Calculated properties

HSE gives a complex of Y incorporated on the Hf sublattice and Y incorporated on the Hf sublattice in ordered Hf0.5Zr0.5O2 (Pc) (an ordered alloy) (remark: the host may rearrange around Y_Hf–Y_Hf(+2); the host may rearrange around Y_Hf(+1)) a binding energy (positive if they attract) (Y_Hf(+1) + Y_Hf(+1) → Y_Hf–Y_Hf(+2)) of 0.23 eV.
r²SCAN+rVV10 predicts that the (101) surface plane of dicesium chromium tetrachloride (Cs2CrCl4) (I4/mmm) (outermost layer a half-occupied layer of Cl, subsurface Cs) has a tensile surface stress averaged over directions of 0.1 N/m.
r²SCAN with HSE06 band edges predicts that Cu vacancy in Cu3NbSe2S2 (Cmm2) (site 2a at 0 0 0, in the growth that favours it most) has a formation energy with Fermi level in mid gap of 0.15 eV.
r²SCAN+rVV10 with HSE06 band edges predicts that Cl incorporated on the O sublattice in prilocaine (C13H20N2O) (P-1) has a unpaired electrons (charge +1) of 0.00, a unpaired electrons (charge 0) of 1 and a unpaired electrons (charge -1) of 0.00.
r²SCAN+rVV10 with HSE06 band edges gives B vacancy in K3BAs2 (C2/c) (in the growth that favours it most) a formation energy with Fermi level in mid gap of 0.00 eV.
r²SCAN with HSE06 band edges predicts that W vacancy in Lu2WO6 (P212121) has a transition level above valence band (+1/-1) of 1.85 eV, a transition level below conduction band (+1/-1) of 3.12 eV, a transition level above valence band (-3/-4) of 2.78 eV, a transition level below conduction band (-3/-4) of 2.18 eV, a transition level above valence band (-4/-6) of 3.31 eV and a transition level below conduction band (-4/-6) of 1.66 eV.
r²SCAN+rVV10 on a learned potential's paths gives S interstitial migration in Zr2TaS6 (C2/m) (path: the easiest) a migration barrier of 0.68 eV.
r²SCAN with HSE06 band edges predicts that P incorporated on the Se sublattice in TlPt2Se3 (P-3m1) (in the growth that favours it most) has a formation energy with Fermi level at valence band top (charge +1) of 0.92 eV, a formation energy with Fermi level at valence band top (charge 0) of 0.98 eV and a formation energy with Fermi level at valence band top (charge -1) of 1.37 eV.
r²SCAN with HSE06 band edges predicts that F incorporated on the S sublattice in orthorhombic ferrous disulfide has an emission width at 300 K (hole capture at charge -1) of 0.27 eV.
r²SCAN predicts that Ge and Mo on each other's sites in beta-MoGe2 (I4/mmm) (charge: 0) has an energy to exchange two nearby atoms of 4.57 eV.
HSE predicts that a random solid solution of Mg0.375Cd0.625GeAs2 (I-42d) has a calculated gap bowing of 0.03 eV.
HSE gives a complex of a vacancy on the Al sublattice and Si incorporated on the Al sublattice in alpha-aluminum(III) oxide (R-3c) (remark: Si_Al–v_Al(-4) may not be converged; Si_Al–v_Al can rearrange into a lower defect) a transition level above valence band (-2/-4) of 8.04 eV and a transition level below conduction band (-2/-4) of 0.07 eV.